Crystal, Space group, Theory, Result
Cu4Pd4Fe, I4/mmm, DFT (r2SCAN), states at the Fermi level 0.36 per eV per atom
RuFe3Sc2, R-3m, DFT (r2SCAN), nearest neighbours (Fe–Fe) 2.50 Å; nearest neighbours (Fe–Ru) 2.54 Å; nearest neighbours (Sc–Ru) 2.94 Å
CsVP2S7, C2, DFT (r2SCAN), bulk over shear modulus 1.65; longitudinal sound speed 3.33 km/s; transverse sound speed 1.93 km/s; mean sound speed 2.14 km/s; Debye temperature 215 K; minimum lattice thermal conductivity 0.45 W/(m K)
PtRh4Ni4, I4/mmm, DFT (r2SCAN), states at the Fermi level per eV per atom of its element (Ni 3d) 0.68; states at the Fermi level per eV per atom of its element (Rh 4d) 0.86; states at the Fermi level per eV per atom of its element (Pt 5d) 0.41
CuIr3Y2Si4, P-4m2, DFT (r2SCAN), volume 16.5 Å³ per atom
ZnCuRh2Ba4, P-6m2, r2SCAN+rVV10, elastic constant (C11) 53.0 GPa; elastic constant (C12) 29.4 GPa; elastic constant (C13) 6.7 GPa; elastic constant (C33) 27.0 GPa; elastic constant (C44) 0.9 GPa
Ru2TlRb3O8, P-3m1, DFT (r2SCAN), electron mass (in the ab plane) 3.2 m_e
C6H6AgNO4, P2_1/c, r2SCAN+rVV10, distance to the next valence band 0.00 eV
cubic antiperovskite CuNi3N, -, DFT (r2SCAN), unscreened plasma energy of free electrons 3.95 eV; lowest plasmon 12.33 eV; plasmonic quality −ε1/ε2 at 633 nm 0.14; sunlight absorbed by an opaque piece 46 %; daylight through a 10 nm film 49 %; mean interband ε2 from 800 to 2500 nm 34
Ga2ZnRh, Cmcm, DFT (r2SCAN), reflectance (450 nm) 47 %; reflectance (550 nm) 48 %; reflectance (633 nm) 56 %; reflectance (650 nm) 57 %
Ga9InAg3, C2/m, DFT (r2SCAN), energy of formation 0.15 eV per atom
Al3Cu2Ce, P6/mmm, DFT (r2SCAN), site moments (Ce) 0.92 μB
C18H14Cl2CoN4, Pc, r2SCAN+rVV10, "electrons per atom (filled shells, H 1s) 0.7; band centre from the valence band top (filled shells, H 1s) -6.65 eV; electrons per atom (filled shells, Cl 3p) 5.6; band centre from the valence band top (filled shells, Cl 3p) -2.25 eV"
AmFeI6, C2/m, r2SCAN+U+rVV10, magnetisation 0.037 T; spin polarisation at Fermi level 100 %
SrIrF6·2H2O, P2_1/c, hybrid DFT (HSE06), computed least direct gap 2.20 eV
Hf5Sc3As8, R-3m, DFT (r2SCAN), wavelength (dip in reflectance) 690 nm; reflectance (dip in reflectance) 32 %